Computed values

TiBe3 (R-3m) (ε_[11-20] = +1.6%, uniaxial) was studied in DFT-PBEsol, where its density of states within about 0.4 eV of the Fermi level equals 0.530 states/eV per atom, its spin polarisation near the Fermi level equals -8.84 %, its largest spin moment on one atom equals 0.592 μB, its energy relative to the unstrained cell equals 1.816 meV/atom and its uniaxial stress, positive in tension equals 3.581 GPa. Within DFT-PBEsol, zirconium diselenide (ZrSe2) (Fm-3m) is found to have a computed band gap of 0.00 eV. When ZrSe2 (1T, P-3m1) is measured, the band gap is 1.1 eV. Within EAM (force field), AlNi2W (Fm-3m) (at p = 12 GPa) is found to have a volume of 12.8 Å³/atom. Within DFT-PBE, GaSc6N7 (R-3m) (remark: doubtful: the gap is so narrow that the bands may be inverted) is found to have a hole mass (harmonic mean over directions) of 0.576 m_e.